| compound | symmetry | case | functional | remark | result |
|---|---|---|---|---|---|
| Al$_3$Co$_3$Si | #166 | As-for-Si substitution, site fraction 1/4 | DFT-PBEsol | - | lattice constant a 7.829 Å; unit cell dimension c 4.912 Å; mean dopant-site bond length (CN = 6) 2.422 Å; ΔV$_{atom}$/V$_{atom}$ 0.766 % |
| ZrSSe | #10 | - | r2SCAN+D3(BJ) | - | lattice constant a 6.044 Å; b lattice parameter 3.728 Å; unit cell dimension c 6.448 Å |
| AgCaF$_4$ | #15 | - | DFT (r2SCAN) | - | lattice constant a 8.113 Å; b lattice parameter 9.992 Å; unit cell dimension c 5.736 Å |
| platinum digermanide (PtGe$_2$) | #58 | Ag-for-Pt substitution, site fraction 1/8 | DFT-PBEsol | - | lattice constant a 5.785 Å; b lattice parameter 6.227 Å; unit cell dimension c 2.936 Å; mean dopant-site bond length (CN = 6) 2.591 Å; ΔV$_{atom}$/V$_{atom}$ 0.989 % |
| TaTi$_3$Ge$_2$Si$_6$ | #21 | - | DFT (r2SCAN) | - | lattice constant a 8.359 Å; b lattice parameter 8.607 Å; unit cell dimension c 4.843 Å |
| B2 cobalt monosilicide | - | Nb-for-Co substitution, 25% Nb doping | DFT-PBEsol | - | lattice constant a 2.871 Å; mean dopant-site bond length (CN = 8) 2.487 Å; ΔV$_{atom}$/V$_{atom}$ 12.56 % |
| CdCrO$_6$I | #149 | - | DFT (r2SCAN) | not the ground state | lattice constant a 5.107 Å; unit cell dimension c 4.829 Å |
| Co$_4$TiGe$_6$ | - | (100) surface slab, roughly 9 angstroms thick, using the ordered phase's crystallographic axes | DFT-PBEsol | - | lattice constant a 6.066 Å; b lattice parameter 8.483 Å; nearest-neighbor distance averaged over all atoms 2.318 Å; thickness d from the bottommost to the topmost atom 8.071 Å |
| ZrTiPd2 | P4/mmm | - | DFT (r2SCAN) | - | lattice constant a 3.102 Å; unit cell dimension c 7.078 Å; density ρ 8.583 g/cm3; nearest-neighbor distance averaged over all atoms 2.741 Å; minimum interatomic distance 2.657 Å |
| Sr2CuO3 | Immm | Cd substituting for Sr, 1 in 10 | DFT (r2SCAN) | - | lattice constant a 3.478 Å; b lattice parameter 3.912 Å; unit cell dimension c 12.55 Å; mean dopant-site bond length (CN = 7) 2.521 Å; ΔV$_{atom}$/V$_{atom}$ -1.686 % |
| GaScMgS$_4$ | #74 | Te-for-S substitution (next to 1 Ga, 1 Mg and 2 Sc), site fraction 1/16 | hybrid DFT (HSE06) | - | lattice constant a 7.422 Å; b lattice parameter 7.407 Å; unit cell dimension c 10.53 Å; mean dopant-site bond length (CN = 4) 2.749 Å; ΔV$_{atom}$/V$_{atom}$ 2.746 % |
| RhMnZr$_2$ | - | (110) surface slab, film thickness ~11 Å | DFT-PBEsol | - | lattice constant a 4.514 Å; b lattice parameter 6.397 Å; nearest-neighbor distance averaged over all atoms 2.702 Å; thickness d from the bottommost to the topmost atom 9.168 Å |